Simulation summary

HISS run on orthorhombic VRh intermetallic (Cmmm) (remark: without LO-TO splitting) finished: highest-frequency Γ mode without LO–TO splitting = 387 cm⁻¹
MACE-MPA-0 (machine-learned potential) run on tetragonal Mg3Y4Al intermetallic (P4/mmm) finished: elastic stiffness constant C44 = 45.64 GPa, Poisson's ratio from the Hill-averaged bulk and shear moduli = 0.245, aggregate compressional wave velocity VP = 4.828 km/s, vt (polycrystal) = 2.805 km/s, Debye temperature from elastic wave velocities = 310.8 K
r2SCAN run on trigonal Ga2In2As3Sb (P3m1), uniaxial [1-100] strain of +0.8% finished: unit cell dimension a = 4.250 Å, lattice parameter c = 14.04 Å, crystal density = 5.442 g/cm^3, mean nearest-neighbour distance = 2.555 Å, shortest Sb–neighbor distance in the first coordination shell = 2.734 Å, longest Sb–neighbour distance in the first coordination sphere = 2.821 Å
EV93 run on cubic lithium gold chloride (Li4AuCl3) (Pm-3m) finished: orientationally averaged effective hole mass (harmonic average) = 0.977 m0
vdW-DF-C09 run on TiCuIn (P63/mmc) finished: volume per atom = 16.3 A^3/atom
LDA run on Hf3Te2 (I4/mmm) finished: D(E) averaged from about 0.2 eV below to about 0.2 eV above EF = 0.528 states/eV per atom
PET-OMat-S (machine-learned potential) run on orthorhombic iron carbide (FeC2) (Cmmm), at the lattice parameters of FeB2 finished: highest zone-center phonon frequency of the computed cell = 1407 cm⁻¹
r2SCAN run on tetragonal bismuth niobium oxide (BiNbO4) (I41/a) finished: theoretical VBM–CBM gap = 3.24 eV; vs experiment: BiNbO4 (phase not stated): band gap 2.6 eV
DD-PBE0 run on cubic LuSrBaAsO6 (F-43m) finished: theoretical VBM–CBM gap = 5.95 eV
LDA run on tetragonal CaCsBN2 (I-4m2) finished: volume per atom = 23.4 A^3/atom
PBEsol run on trigonal HgGeS (P3m1) (remark: without LO-TO splitting) finished: highest-frequency Γ mode without LO–TO splitting = 257 cm⁻¹
r2SCAN+D3(BJ) run on cubic CaLaAgCu intermetallic (F-43m) (remark: doubtful: it includes the strain energy of another functional's geometry) finished: ΔHf = -0.18 eV per atom
LDA run on tetragonal AlBiPAs (P-4m2) finished: lowest optical phonon frequency at Γ (imaginary shown as negative) = -71.99 cm⁻¹
PBEsol run on tetragonal NiPd2Sn intermetallic (P4/mmm) finished: bulk elastic modulus = 181 GPa
WC run on orthorhombic lead sulfide (PbS2) (Pnnm) finished: theoretical VBM–CBM gap = 0.50 eV
MGGAC run on trigonal YScPd2Ga2 intermetallic (P-3m1) finished: D(E) averaged from about 0.2 eV below to about 0.2 eV above EF = 0.541 states/eV per atom
HSE06 run on monoclinic barium strontium copper oxide (Ba2SrCu3O6) (C2/m), +0.8% (100) biaxial strain finished: volume per atom = 14.6 A^3/atom
r2SCAN run on rhombohedral TaNbV3Al intermetallic (R3m) finished: crystal density = 8.295 g/cm^3, mean nearest-neighbour distance = 2.618 Å, average nearest-neighbor distance around Nb (CN = 16) = 2.995 Å, average nearest-neighbor distance around Ta (CN = 16) = 2.994 Å
SCAN+rVV10 run on orthorhombic hafnium nitride (Hf4N) (Cmmm), at the lattice parameters of Ti4N finished: theoretical VBM–CBM gap = 0.00 eV
r2SCAN run on NiAu5Pd2 (C222) finished: crystal density = 16.28 g/cm^3, mean nearest-neighbour distance = 2.791 Å, unit cell dimension a = 5.646 Å, b-axis lattice constant = 7.944 Å, lattice parameter c = 5.714 Å, average nearest-neighbor distance around Ni (CN = 12) = 2.816 Å
r2SCAN+D3(BJ)-ATM run on tetragonal cesium phosphide (CsP3) (I4/mcm) finished: static relative permittivity = 6.3
WC run on trigonal PtTeSe (P3m1) (remark: doubtful: it relaxed to a cell whose proportions differ from the given one's by over 8%) finished: volume per atom = 21.9 A^3/atom
PBEsol run on TaNbPd2 (P4/mmm) finished: lowest optical phonon frequency at Γ (imaginary shown as negative) = 101.6 cm⁻¹, ρab (phonon-limited, 300 K) = 15.14 uOhm cm, ρph(300 K) along c = 12.13 uOhm cm, electron-phonon mass enhancement parameter λ = 0.501, electron mean free path λ (300 K) = 5.875 nm
LDA run on rhombohedral Al2B3P4As (R3m) finished: lowest optical phonon frequency at Γ (imaginary shown as negative) = 77.70 cm⁻¹